Calculated properties

Compound; Case; Theory; Remark; Bader charge on S at the site of attack [e]; Bader effective charge of the departing S atom [e]
amorphous GeS2 network; reaction S-S + NH3 → S-NH2 + H-S of one molecule with one S-S bond, at one 2.05 Å bond picked for a low transition state and for a low product, with the attacked S bonded to 1 S and 1 Ge, and the leaving S to 1 S and 1 Ge at an angle of 104° to the bond, before the molecule comes; r²SCAN+rVV10; a learned potential made the glass; -0.31; -0.31